First-principles data

With HISS + one-dimensional multiphonon theory with HSE06 coupling, we obtain for a bromine-on-oxygen substitution in β-gallium sesquioxide (C2/m, monoclinic) (at the O site with 3 Ga neighbors (average distance 1.91 Å), spin moment 0 μB in the +3 charge state and 1 μB in the +2 charge state) (remark: one charge is never the lowest (negative U); one vibration describes it poorly; from an extrapolated curve; other routes probably dominate; such values missed their lab check badly, and real capture can be far faster) a σ_n (direct multiphonon, 300 K, q = +3) of 7.7e-16 cm².
With rev-vdW-DF2 with HSE06 band edges, we obtain for a boron-on-oxygen substitution in ordered inverse spinel dizinc stannate (P4₁22, tetragonal) (using the chemical potentials of the pure elements, for the 8d site bonded to 2 Zn and 2 Sn with bonds averaging 2.11 Å) (remark: a lower state may be missing; not checked against measurements) a defect formation energy with E_F halfway between the VBM and CBM of 1.29 eV and a defect charge state q (E_F at midgap) of 3 e.
Calculations on diffusion of the interstitial F along the coincidence interface of Al3Sc(111) with O-terminated α-quartz SiO2(0001) (matched at 3:4 surface cells, rotated by 30°, SiO2 strained by 1.7% and 1.7%) with RPBE (remark: the same calculation in r2SCAN missed its lab check; an idealized interface; a lower structure may exist) yield a segregation energy referenced to the identical defect in bulk Al₃Sc (negative values favor segregation) of -3.31 eV.
Calculations on an isolated [101̄0] wire in vacuum, 1.49 nm in diameter, of tungsten monocarbide (P6̄m2, hexagonal) (84 atoms per unit cell, composition W₄₂C₄₂) with PBEsol on rescaled r2SCAN geometries (remark: not checked against measurements) yield an energy per atom relative to the bulk crystal at 0 K of 0.809 eV per atom and an energy relative to bulk, normalised to the nominal surface area (T = 0 K) of 4.65 J m⁻².